First-principles data

Within PBEsol, CuMnTe7V2 (space group C2) is found to have a formation energy of 0.02 eV/atom.
Au4In7Bi (space group Amm2) was studied in PBE, where its formation energy equals -0.22 eV/atom.
Within PBE, Cu2InN (space group Cmcm) is found to have a formation energy of 0.40 eV/atom.
Ba3Bi2O6 (space group I4/mmm) was studied in rSCAN (remark: doubtful: it includes the strain energy of another functional's geometry), where its formation energy equals -2.19 eV/atom.
Au14Dy9Mn7 (space group I4mm) was studied in PBE, where its formation energy equals -0.32 eV/atom.
Within PBE, GaO3Sc (space group R3c) is found to have a formation energy of -2.64 eV/atom.
BaPbZr2O6 (space group Pmm2) was studied in r2SCAN, where its formation energy equals -3.15 eV/atom.
B3CCrHo (space group Pbam) was studied in PBE, where its formation energy equals -0.48 eV/atom.
Within PBEsol, CaMg (space group Pm-3m) is found to have a formation energy of -0.09 eV/atom.
Within LDA, Ba2LaAsO6 (space group Fm-3m) (remark: doubtful: it includes the strain energy of another functional's geometry) is found to have a formation energy of -2.86 eV/atom.
Ag2CuIn (space group Pmm2) was studied in PBE+SOC (remark: doubtful: it includes the strain energy of another functional's geometry), where its formation energy equals 0.03 eV/atom.
InGa4AsSb4 (space group R3m) was studied in optB88-vdW (remark: doubtful: it includes the strain energy of another functional's geometry), where its formation energy equals -0.15 eV/atom.
Within PBEsol, ZnSiN2 (space group P3m1) (remark: doubtful) is found to have a formation energy of -0.56 eV/atom.
Cu3V13 (space group P4/mmm) was studied in LDA (remark: doubtful: it includes the strain energy of another functional's geometry), where its formation energy equals 0.08 eV/atom.
Within r2SCAN, a 2D form of SeTeZr is found to have a formation energy of -1.30 eV/atom.
YAg2GaH8 (space group I-4) was studied in LDA (remark: doubtful: it includes the strain energy of another functional's geometry), where its formation energy equals -0.08 eV/atom.
Within rev-vdW-DF2, HfN8Si5 (space group I-4) is found to have a formation energy of -1.15 eV/atom.
Within r2SCAN+SOC, BaMg2 (space group P63/mmc) (remark: doubtful: it includes the strain energy of another functional's geometry) is found to have a formation energy of -0.07 eV/atom. Measurements on BaMg2 (P63/mmc) find a formation enthalpy of -6.4 kJ/mol, or -0.022 eV/atom (Laves phase).
Ge2SbV (space group R3m) was studied in revTPSS, where its formation energy equals 0.14 eV/atom.
Within PET-OMat-S (machine-learned potential), Cd3S3Se2Zn2 (space group Cm) is found to have a formation energy of -0.68 eV/atom.
A 2D form of C2CuN2Se2 was studied in PW91 (remark: doubtful: it includes the strain energy of another functional's geometry), where its formation energy equals 0.36 eV/atom.
Within PBE, Au3B2Ni5Pd2 (space group F-43m) is found to have a formation energy of 0.11 eV/atom.
Within MACE-MPA-0 (machine-learned potential), a sheet of Sn2PNCl2 is found to have a formation energy of -0.22 eV/atom.
IMnSbSe2 (space group C2/m) (ferromagnetic order) was studied in r2SCAN, where its formation energy equals -0.64 eV/atom.
Within BLYP, HITi (space group P6_3/mmc) (remark: doubtful: it includes the strain energy of another functional's geometry) is found to have a formation energy of -0.12 eV/atom.
Within AM05, I3Li2 (space group R-3c) (remark: doubtful: it includes the strain energy of another functional's geometry) is found to have a formation energy of -0.88 eV/atom.
Pb3Ge5 (space group P3m1) was studied in PET-MAD-S 1.6 (machine-learned potential), where its formation energy equals 0.23 eV/atom.
Within r2SCAN, AsCoPPd (space group Pmm2) is found to have a formation energy of -0.26 eV/atom.
Within AM05, C5PbSi4 (space group I-4m2) (remark: doubtful: it includes the strain energy of another functional's geometry) is found to have a formation energy of 0.20 eV/atom.
Within r2SCAN, Ba2ZrTiO6 (space group P4mm) (remark: doubtful: it includes the strain energy of another functional's geometry) is found to have a formation energy of -3.48 eV/atom.
NbO8Ti2V (space group Cm) was studied in r2SCAN, where its formation energy equals -3.10 eV/atom.
Within PBEsol, Mg4O9Sb2 (space group P-3c1) (remark: doubtful: it includes the strain energy of another functional's geometry) is found to have a formation energy of -2.27 eV/atom.